FePdP (P4/nmm, tetragonal), (1 0 0) surface plane, 9.0 Å thin film; DFT (LDA); mean density of states in a window of roughly ±0.2 eV centred on EF: 0.936 states/eV per atom; spin polarization near EF: -40.34 %; highest spin magnetic moment among all atomic sites: 1.922 μ_B
MgIrZn2 (I-4m2); TM; mean density of states in a window of roughly ±0.2 eV centred on EF: 0.353 states/eV per atom; average band velocity magnitude at EF: 6.461 10⁵ m/s
ZrNb3CN3 (P3m1, trigonal); DFT-r2SCAN; mean density of states in a window of roughly ±0.2 eV centred on EF: 0.414 states/eV per atom
AuBi, (001)-oriented film, roughly 12 Å in thickness, outermost Au sites occupied by Ag; HSE12s+SOC; mean density of states in a window of roughly ±0.2 eV centred on EF: 0.378 states/eV per atom